First-principles data

When RhPSe [No. 198] is calculated with HSE06 hybrid DFT, the average volume per atom is 16 Å^3/atom.
We ran DFT (PBEsol) on PbZn3STe3 [No. 160] and found that its average volume per atom is 29 Å^3/atom.
When AlB2 [No. 191] (-1% uniaxial strain along [0001]) is calculated with r2SCAN meta-GGA, the average volume per atom is 8 Å^3/atom.
When TiNbMo4 [P-3m1] is calculated with SCAN+rVV10, the average volume per atom is 16 Å^3/atom.
We ran DFT (PBEsol) on ordered Hf1.5Zr0.5Pd [No. 99] and found that its average volume per atom is 19 Å^3/atom.
We ran PET-OMat-S+D3(BJ) (machine-learned potential) on In3Ga4Sb7 [No. 160] and found that its average volume per atom is 31 Å^3/atom.
We ran GAM on Hg3ZnSeTe3 [Pmm2] (+1.6% biaxial strain in the (001) plane) and found that its average volume per atom is 36 Å^3/atom.
When ordered Cu2GeSe0.5S0.5Te2 [No. 8] is calculated with HSE12s+SOC, the average volume per atom is 25 Å^3/atom.